DFT results

At the DFT-PBEsol level, GaNbO4 (F-43m, #216) shows a calculated VBM–CBM gap of 5.12 eV.
At the PET-MAD-S 1.6 (machine-learned potential) level, Rb3NbSeTe3 (R3m, #160) ((0001) biaxial strain, ε = +1.2%) shows an atomic volume of 42.4 Å³ per atom.
At the PET-OMAD-S (machine-learned potential) level, vacancy-ordered double perovskite Cs2ZrBr6 (Fm-3m, #225) shows an atomic volume of 34.9 Å³ per atom.
At the r2SCAN+D3(BJ) level, K2Rb2SeTe (R3m, #160) shows a static dielectric constant of 5.6.
At the Stillinger-Weber (force field) level, CdHg2ZnTe4 (P-4m2) (+2% biaxial strain in the (110) plane) shows an atomic volume of 32.9 Å³ per atom.
At the HISS level, ZrSc (Pbcm, #57) (2/2 SL) shows an atomic volume of 24.4 Å³ per atom.
At the DFT (LDA) level, Mo2Sn3Sb (Fmm2, #42) shows a density of states within about 0.2 eV of the Fermi energy of 0.525 states/eV per atom.
At the hybrid DFT (HSE06) level, RbAgTe (P4/nmm, #129) shows a calculated lowest direct band-gap energy E_dir of 1.588 eV.
According to hybrid DFT (HSE06), TiPtGe (P-6m2, #187) has a density of states within about 0.2 eV of the Fermi energy of 0.241 states/eV per atom, a Voigt–Reuss–Hill shear modulus of 72.46 GPa, a Young's modulus (Voigt–Reuss–Hill average) of 192.8 GPa, a C11 of 325.6 GPa, a C12 of 205.6 GPa and a C13 of 103.9 GPa.
At the DFT-PBEsol level, ZrTiZn (P4/nmm, #129) shows an enthalpy of formation of -0.16 eV per atom.
According to DFT (r2SCAN), BaCaSn2Te4 (P2/m, #10) has an electron effective mass m* of 0.23 m_0.
According to DD-RSH-CAM, CdHgZn2Se4 (P-42m, #111) (same cell size and shape as CdHgZn2S4) has a calculated lowest direct band-gap energy E_dir of 2.073 eV.
According to DFT-PBEsol, TaTiN2 (Pmma) has a bulk elastic modulus of 311 GPa.
At the HSE12s level, VTi2SiC4 (P3m1, #156) (-1.5% [11-20] uniaxial strain, lateral dimensions fixed) shows a density of states within about 0.2 eV of the Fermi energy of 0.196 states/eV per atom, a strain energy per atom of 2.969 meV atom⁻¹ and a stress along the uniaxial loading direction (positive for tension) of -5.460 GPa.
At the MACE-MPA-0 (machine-learned potential) level, MnFeB2 (Amm2, #38) ((001) biaxial strain, ε = +3%) shows an atomic volume of 8.1 Å³ per atom.
At the DFT-PBEsol level, BaAs2P (C2/m) shows an elastic Debye temperature θ_D of 239.0 K.
According to r2SCAN50, Na2HgSnS3Te (Cm, #8) has an atomic volume of 27.4 Å³ per atom.
According to HISS, kesterite Cu2ZnSnS4 (+3.6% biaxial (001) strain at constant perpendicular cell length) has a calculated VBM–CBM gap of 1.94 eV.
According to DFT (r2SCAN), CaCdSe2 (R-3m) has an electron effective mass m* of 0.17 m_0.
At the DFT-PBEsol level, MgBe2SeS2 (Cc) (-2.4% uniaxial strain along [001]) shows an atomic volume of 17.4 Å³ per atom.
At the DFT (r2SCAN) level, Si (Ia-3, #206) (-1.5% uniaxial strain parallel to [001]) shows a theoretical density of 2.570 g/cm^3, an average nearest-neighbour interatomic distance of 2.313 Å, a minimum first-shell coordination distance d_min of Si of 2.313 Å, a maximum distance from Si to its first-shell neighbors of 2.392 Å and a ⟨ε_⊥⟩ of 0.257 %. Experiment gives Si (Si-III (gamma), cubic, Ia-3) a density of 2.559 g/cm³ (metastable, after pressure release).
At the DFT (r2SCAN) level, Pb4ZnS5 (I4, #79) shows an enthalpy of formation of -0.66 eV per atom.
According to DFT-PBEsol, BaInAlTe4 (P4/nbm, #125) has an electron effective mass m* of 0.22 m_0.
According to r2SCAN+D3(BJ), Cu2Br3Cl (Pm, #6) has a calculated VBM–CBM gap of 0.16 eV.
At the DFT-PBEsol level, CsLiS (R-3m, #166) shows an electron effective mass m* of 0.40 m_0.
At the DFT (r2SCAN) level, Fe2AuC (C2/m) shows a lattice constant a of 4.967 Å, a unit-cell edge length b of 2.867 Å, a cell parameter along the c axis of 6.656 Å, a theoretical density of 11.60 g/cm^3, an average nearest-neighbour interatomic distance of 2.143 Å and an average nearest-neighbor distance around Fe (CN = 3) of 1.932 Å.
At the DFT (LDA) level, SiC (P3m1) shows a calculated VBM–CBM gap of 1.69 eV. Experiment gives SiC (4H, P63mc) a band gap of 3.26 eV (indirect).
At the DFT-PBEsol level, Sc3GaN (P63/mmc) shows a C33 of 201.6 GPa, a C44 of 32.29 GPa, a Poisson's ratio (Hill) of 0.242, an aggregate compressional wave velocity V_P of 6.155 km s⁻¹, a transverse acoustic velocity v_T in polycrystalline form of 3.590 km s⁻¹ and an elastic Debye temperature θ_D of 463.5 K.
At the MACE-MPA-0 (machine-learned potential) level, In2MnCuF6 (Fm-3m, #225) (remark: without LO-TO splitting) shows a maximum zone-center phonon frequency (no LO-TO splitting) of 348 1/cm.
At the PET-OMat-S (machine-learned potential) level, MgMnCo2 (P4/mmm, #123) ((001) biaxial strain, ε = -0.75%) shows a strain energy per atom of 1.131 meV atom⁻¹ and an average in-plane normal stress (+ tensile, − compressive) of -1.868 GPa.
According to DFT (LDA), Na2PdC2 (P-3m1, #164) (-1.2% uniaxial strain parallel to [0001]) has an atomic volume of 16.9 Å³ per atom.
According to DFT (r2SCAN), TiZnBi (I4/mmm) (+5.4% shear strain between [110] and [001]) has a density of states within about 0.2 eV of the Fermi energy of 0.568 states/eV per atom, a strain energy per atom of 8.520 meV atom⁻¹ and a shear stress component of 2.467 GPa.